Simulation summary

## trinickel aluminide in Pm-3m, V_Ni–F complex, F coordination: 1 Al + 2 Ni, incl. E_f of the Ni vacancy, μ_F from F2(g), μ_Ni from elemental Ni
r²SCAN+rVV10 on rescaled r²SCAN geometries results
remark: not checked against measurements; run without spin, though r2SCAN would give the crystal moments
E_sol (no ZPE): 0.00 eV
solution energy including r2SCAN zero-point energy: 0.01 eV

## reaction Mo(CH2CHCH2)Cp(CO)* → Mo(CH2CHCH2)(CO)* + (Cp)* on Mo(111)
optB88-vdW//rev-vdW-DF2 results
remark: this method puts whole depositions too far uphill
surface reaction energy ΔE, each adsorbate in its own cell: -0.51 eV

## [1-100]-tilt (11-23) symmetric grain boundary in hexagonal close-packed rhenium
RPBE results
remark: not checked against measurements
W_sep: 5.20 J m-2

## amorphous In-Ga-Zn-O (In:Ga:Zn = 2:1:1), Zn atom (bonded to 4 O; 3.05 Å from the defect) at an O vacancy holding one H (charge -1; as H on metal; the missing O was bonded to 3 In and 1 Zn; nearest metals In at 2.0 Å, In at 2.1 Å, Zn at 2.3 Å, In at 2.5 Å and Zn at 3.3 Å)
r2SCAN results
remark: not checked against measurements; a learned potential made the glass; it may ionize in a larger cell; metals trap two of the electrons, and in HSE06 such forms are almost never as stable as charge +1; includes a lasting rearrangement of the glass; without the cell's charged background, about 0.2 eV higher per unit of positive charge; with the core hole its sign may differ
initial-state chemical shift of the Zn 1s binding energy from its mean in the defect-free film: -0.17 eV
initial-state Zn 1s core-level shift (CLS) from the same atom's binding energy in the pristine structure: -0.33 eV

## Si3N4 on the polar faces of GaN, N atom (bonded to 3 Si at 1.72 to 1.75 Å; 3.2 Å from the defect's centre; 3.3 Å into the amorphous Si3N4 from the interface at the Ga face (0001) of GaN) at an N vacancy (charge +1; 3.7 Å into the amorphous Si3N4 from the interface at the Ga face (0001) of GaN) in a stack
r²SCAN ΔSCF on HSE06 geometries results
remark: atoms' shifts narrowly missed their lab check; one small model of the interface; includes a wider rearrangement of the stack; includes this model's interface dipole
N 1s core-level shift (CLS) from the mean binding energy inside the GaN in the absence of the defect: 0.16 eV

## rutile SnO2 in P42/mnm, Pt on Sn's site, neutral
HSE06 results
smallest eigenvalue of the on-site force-constant matrix of Pt: 39.4 eV/Å²
on-site force constant of Pt along the intermediate principal axis: 40.1 eV/Å²
on-site force constant of Pt along the stiffest direction: 52.5 eV/Å²

## NH2⁺ + WCl2 + 2e⁻ fragmentation channel of gas-phase WCl2(NH2) under electron impact
CCSD(T)//ωB97X-D3(BJ) results
remark: not checked against measurements; a ground state's spin is unsure
0 K thermochemical threshold energy: 15.36 eV

## rutile TiO2:Ga (3 Ga_Ti + 1 Ga_i per 12 f.u.), most stable configuration found, fully relaxed cell, P1 symmetry
r²SCAN+rVV10 results
remark: not checked against measurements; the rutile cell can't hold a distortion that may lower it
average Ti bond length: 1.939 Å
d_min of Ti bonds: 1.795 Å
ECN of Ti: 5.4
max. Ti displacement from ideal site: 0.37 Å
average Ga bond length: 1.969 Å
d_min of Ga bonds: 1.836 Å

## the reaction 3 Ir(C2H4)2Cp(g) + 10 SiH3Cl(g) → Ir3Si5(s) + 3 CpH(g) + 5 SiCl2(g) + 6 C2H4(g) + 27/2 H2(g)
RPBE//rev-vdW-DF2 results
remark: this method missed its lab check, putting depositions too far uphill
electronic contribution to the reaction energy: 0.58 eV
ΔrG at 200 °C, pi = 1 bar for every gas: -9.21 eV
ΔrG at 300 °C, pi = 1 bar for every gas: -11.06 eV
ΔrG at 400 °C, pi = 1 bar for every gas: -12.92 eV

## O + S system (two neutral atoms in free space), lowest unrestricted SCF solution located
scalar-relativistic MP2 results
remark: unlike r2SCAN's
excess of α over β electrons at an interatomic distance of 0.1 Å: 0.00

## substitutional defect B_Se in an unsupported 2H-WSe2 sheet one monolayer thick
rev-vdW-DF2 results
remark: a lower bound, as the guest's own compounds aren't counted; not checked against measurements
formation energy E_f of the neutral defect in the W-rich limit, relative to alpha-B: 2.53 eV
formation energy E_f of the neutral defect in the Se-rich limit, relative to alpha-B: 3.27 eV

## Ir in Fm-3m, interstitial S, under 1 bar of S2, if no compound forms
r²SCAN+rVV10 on rescaled r²SCAN geometries results
remark: not checked against measurements; the small cell strains the interstitial, raising its energy
log10 of the sulfur solubility (atoms per host atom) at 100 °C: -65.1
log10 of the sulfur solubility (atoms per host atom) at 400 °C: -38.5
log10 of the sulfur solubility (atoms per host atom) at 800 °C: -26.2